Simulation summary

MoPd9Cu2 (P4/mmm, no. 123); DFT-r2SCAN; imaginary part of the interband dielectric function at 0.5 eV 122; imaginary part of the interband dielectric function at 0.75 eV 84; imaginary part of the interband dielectric function at 1 eV 67; imaginary part of the interband dielectric function at 1.25 eV 52; imaginary part of the interband dielectric function at 1.5 eV 39; imaginary part of the interband dielectric function at 2 eV 26